DFT results

* monoclinic zirconium oxide, Ni dopant on a Zr site, charge -1, spin 1/2, about C1 symmetry, nucleus: Ni with 6 O at 1.86 to 2.19 Å, part of the defect and with the most spin: DD-PBE0 on HSE06 geometries (remark: transition-metal guests' couplings missed their lab check; much of the isotropic part may be the PAW potential's error; the orbital term is left out, and may be large) A_iso(⁶¹Ni) 37.2 MHz